First-principles data

* tetragonal TiNiCuSi2 (I-4m2): HISS frequency of the lowest Γ-point optical mode (negative values denote imaginary frequencies) 157.1 cm⁻¹
* trigonal Nb2CuCS2 (P3m1), ε_biax = -1% in the (11-20) plane: TM density of electronic states g(E) within roughly 0.2 eV on either side of the Fermi level 0.263 states/eV per atom
* HfZr2 (P6/mmm), -1.5% biaxial strain in the (0001) plane, other dimensions held: SevenNet-l3i5 (machine-learned potential) (remark: without LO-TO splitting) highest Γ-point phonon frequency 161 cm⁻¹
* monoclinic BaSiSe3 (C2/m): LAK E_f -1.26 eV per atom
* orthorhombic Ca2NiAuIn4 (Amm2): HSE06 density of electronic states g(E) within roughly 0.4 eV on either side of the Fermi level 0.315 states/eV per atom, arithmetic mean of the Voigt and Reuss shear moduli 35.84 GPa, E_Hill 89.93 GPa, maximum phonon frequency at Γ (simulation cell) 193.4 cm⁻¹, energy of mixing ΔE_mix (reference states: CaNiIn2 and CaAuIn2, both in space group Cmcm) 7.439 meV/atom, VRH Poisson's ratio 0.254
* monoclinic Nb2CSTe (Cm): HSE06+D3(BJ) theoretical VBM–CBM gap 0.00 eV
* Ba2Au2In (Immm): PBEsol E_f -0.63 eV per atom
* hexagonal Fr3OBr (P6_3/mmc): r2SCAN relative permittivity εr (electronic contribution, averaged over directions) 3.362, n∞ (orientational average) 1.834